First-principles data

bimolecular gas-phase exchange Co(CH$_2$CHCH$_2$)(CO)$_3$ + SiCl$_4$ → CoCl(CO)$_3$ + SiCl$_3$CH$_2$CHCH$_2$ by transition-state theory with Eckart tunneling on r²SCAN-D4//ωB97X-D3(BJ) (remark: not checked against measurements; needs a change of spin, so may be far slower; another path, which needs no crossing of spins, may set the rate) -> log10 of the HPL rate coefficient (cm³ molecule⁻¹ s⁻¹) on the triplet PES at 100 °C -40.7, log10 of the HPL rate coefficient (cm³ molecule⁻¹ s⁻¹) on the triplet PES at 200 °C -34.9, log10 of the HPL rate coefficient (cm³ molecule⁻¹ s⁻¹) on the triplet PES at 300 °C -31.2, log10 of the HPL rate coefficient (cm³ molecule⁻¹ s⁻¹) on the triplet PES at 400 °C -28.5
CCCHCHCC(ads) → CCHCHCC(ads) + C(ads) on Ir(100) by r²SCAN+rVV10//rev-vdW-DF2 (remark: not checked against measurements) -> surface reaction energy ΔE, each adsorbate in its own cell -0.08 eV
AlH$_2$Cl* → AlH$_2$* + Cl* step on a η2-CuAl(001) slab with Al/Cu termination, Miller indices referred to axes b < c < a by harmonic transition-state theory on RPBE//rev-vdW-DF2 -> log10 k$_f$(200 °C) in s⁻¹ 7.0, log10 k$_f$(300 °C) in s⁻¹ 7.9, log10 k$_f$(400 °C) in s⁻¹ 8.6, log10 of the reverse reaction rate per site in s⁻¹ at unit coverages and 300 °C 8.9, log10 of the probability of reaction per surface impingement from the gas at 300 °C 0.0
bare C54-TiSi2(001), Cl atom (in CH3Cl2Si; bonded to Si, and to Ti of the surface; one of 2 alike) of reacted SiMeCl3 (split into CH3Cl2Si (on Si and Ti) and Cl (on Ti)), coverage 0.64 per nm² by r²SCAN ΔSCF on r²SCAN+rVV10 geometries (remark: not checked against measurements; the thin slab distorts; the surface is metastable, as it has a lower form; other products may be lower) -> core-level Cl 2p3/2 binding-energy shift (relative to Cl bonded to Si in gaseous SiMeCl3, after adding the adsorbate-free surface's work function) -2.32 eV, initial-state part of the Cl 2p3/2 shift (relative to Cl bonded to Si in gaseous SiMeCl3, after adding the adsorbate-free surface's work function) 0.30 eV, final-state (screening) part of the Cl 2p3/2 shift (relative to Cl bonded to Si in gaseous SiMeCl3, after adding the adsorbate-free surface's work function) -2.62 eV
O-deficient site (V_O) with 2 H added, close to the monoclinic HfO$_2$(001)/a-SiO$_2$ interface, 6.2 Å into the amorphous SiO2 from interface 1 by r²SCAN (remark: one site in one model; not checked against measurements) -> binding energy (positive if bound) relative to 2 separate atoms of interstitial H 3.2 Å into the amorphous SiO2 (Fermi level at mid-gap of monoclinic HfO2) -0.71 eV, binding energy (positive if bound) relative to 2 separate atoms of interstitial H 3.2 Å into the amorphous SiO2 (Fermi level at the CBM of monoclinic HfO2) 1.05 eV
I-covered Au(100) at a coverage of 11.9 I atoms/nm², starting from the clean surface, reaction I(g) → I(surface), 1.34 nm² cell by r²SCAN+rVV10 (remark: this method missed its lab check; a lower structure may exist; a rebuilt layer, which a real surface needn't reach) -> mean differential reaction energy over the range from zero to this coverage -1.91 eV
amorphous InZnO_x (In/Zn = 1/3), Zn atom (bonded to 4 O; 3.96 Å from the defect) at interstitial H (charge +1; as a hydroxyl; nearest metals Zn at 2.4 Å, Zn at 2.5 Å, Zn at 2.7 Å, In at 2.8 Å and Zn at 3.0 Å) by r²SCAN (remark: such values missed their lab check; a learned potential made the glass) -> ⁶⁷Zn quadrupole coupling C_Q (eQV_zz/h) 17.6 MHz, η (EFG) 0.51
Al–O bond cleavage by HF in the aluminum silicate cluster model Al(OH)$_2$(H$_2$O)-OSi(OH)$_3$ in aqueous solution, 3 further explicit waters, etchant at 1 mol/L, a path on which the metal first binds the new group by PBE0-D3(BJ)/SMD//B3LYP-D4 (remark: this method missed its lab check; the metal has fewer neighbors than in many solids, so may react far more easily than its film; the metal may hold too few waters; ωB97M-V's barriers on metals are below measured ones; forms with a further bridge, which can be much lower, were left out) -> Δ‡G at 25 °C (greatest increase from the reactants or any preceding local minimum) 42.9 kJ/mol, base-10 logarithm of the per-bond Eyring rate in s⁻¹ at 25 °C and an etchant concentration of 1 mol L⁻¹ 5.3